Task: estimate the PW6B95-D3(BJ)//ωB97X-D3(BJ) result for the GeCl3CH3···Ga(CH3)2Cl product complex formed by gas-phase ligand exchange between GeCl4 and Ga(CH3)3 (spin-zero state) (remark: not checked against measurements).
Answer: 298 K enthalpy referenced to the isolated reactants -131.6 kJ/mol

Task: estimate the PW6B95-D3(BJ)//ωB97X-D3(BJ) result for the product complex for the gas-phase silylation reaction ZrF4 + SiHCl3 → Zr(SiCl3)F3 + HF (spin-zero state) (remark: not checked against measurements).
Answer: 298 K enthalpy referenced to the isolated reactants 151.9 kJ/mol

Task: estimate the r2SCAN-D4//ωB97X-D3(BJ) result for the reactant adduct of the vapor-phase abstraction step Nb(CH3)3Cl2 + NH2 → Nb(CH2)(CH3)2Cl2 + NH3 (doublet state) (remark: not checked against measurements).
Answer: 298 K enthalpy referenced to the isolated reactants -53.9 kJ/mol

Task: estimate the r2SCAN-D4//ωB97X-D3(BJ) result for the product complex for the gas-phase silylation reaction HfI4 + SiH2Cl2 → Hf(SiHCl2)I3 + HI (spin-zero state) (remark: not checked against measurements).
Answer: 298 K enthalpy referenced to the isolated reactants 163.5 kJ/mol

Q: What does PBE0-D3(BJ)//ωB97X-D3(BJ) give for the pre-reactive complex for the protonolysis reaction AlH(CH3)2 + PH3 → AlH(CH3)(PH2) + CH4 in the gas phase (spin-zero state) (remark: not checked against measurements)?
A: The 298 K enthalpy referenced to the isolated reactants is -53.2 kJ/mol.

Q: What does r2SCAN-D4//ωB97X-D3(BJ) give for the reactant complex of the gas-phase protolysis TiI4 + CH3C(O)OH → Ti(CH3C(O)O)I3 + HI (singlet) (remark: not checked against measurements)?
A: The 298 K enthalpy referenced to the isolated reactants is -41.4 kJ/mol.

Q: What does r2SCAN-D4//ωB97X-D3(BJ) give for the product complex of the gas-phase protolysis ScHCl2 + H2 → ScH2Cl + HCl (singlet) (remark: not checked against measurements)?
A: The 298 K enthalpy referenced to the isolated reactants is 169.5 kJ/mol.

Q: What does r2SCAN-D4//ωB97X-D3(BJ) give for the reactant complex of the gas-phase insertion Pt(MeCp)(CH3)3 + GeH2 → Pt(GeH2CH3)(MeCp)(CH3)2 (spin-zero state) (remark: not checked against measurements)?
A: The 298 K enthalpy referenced to the isolated reactants is -140.1 kJ/mol.

Task: estimate the PBE0-D3(BJ)//ωB97X-D3(BJ) result for the precursor complex in the gas-phase ligand metathesis of MoBr4 with SiH3N(CH3)2 yielding Mo(N(CH3)2)Br3 and SiH3Br (triplet spin state) (remark: not checked against measurements).
Answer: 298 K enthalpy referenced to the isolated reactants -72.0 kJ/mol

Task: estimate the ωB97M-V//ωB97X-D3(BJ) result for the pre-reactive complex for the protonolysis reaction SiF2(OH)2 + H2O → SiF(OH)3 + HF in the gas phase (spin-zero state) (remark: not checked against measurements).
Answer: 298 K enthalpy referenced to the isolated reactants -30.3 kJ/mol

Task: estimate the PBE0-D3(BJ)//ωB97X-D3(BJ) result for the reactant complex of the gas-phase reaction Hf(N(CH3)2)3Cp + cyclo[NHSiH2NHSiH2] → Hf(NHSiH2NHSiH2(cyclo[CHCHCHCHCH]))(N(CH3)2)3 (singlet; second reactant: a molecular model of a silazane ring of two Si; surface modeled: silicon nitride) (remark: not checked against measurements; a structure keeps a stray imaginary mode).
Answer: 298 K enthalpy referenced to the isolated reactants -47.7 kJ/mol

Q: What does ωB97M-V//ωB97X-D3(BJ) give for the reactant adduct of the vapor-phase abstraction step Ta(CH3)3Cl2 + CH3 → Ta(CH2)(CH3)2Cl2 + CH4 (doublet state) (remark: not checked against measurements)?
A: The 298 K enthalpy referenced to the isolated reactants is -2.2 kJ/mol.

Q: What does ωB97M-V//ωB97X-D3(BJ) give for the reactant complex of the gas-phase protolysis CuI + (CH3)3CNH2 → Cu((CH3)3CNH) + HI (singlet) (remark: not checked against measurements)?
A: The 298 K enthalpy referenced to the isolated reactants is -165.1 kJ/mol.

Task: estimate the r2SCAN-D4//ωB97X-D3(BJ) result for the reactant complex of the gas-phase ligand exchange HfH3I + AlH3 → HfH4 + AlH2I (singlet) (remark: not checked against measurements).
Answer: 298 K enthalpy referenced to the isolated reactants -189.4 kJ/mol